First-principles data

Mn2NiIr in I-4m2
functional: r2SCAN meta-GGA
average Bader volume per Mn atom: 10.4 Å³
average Bader volume per Ni atom: 12.0 Å³
average Bader volume per Ir atom: 19.0 Å³

F6LiNiPd in P42nm
functional: r²SCAN+U
abs(CQ) for Ni: 12.9 MHz
highest nuclear quadrupole resonance frequency of nickel: 7.07 MHz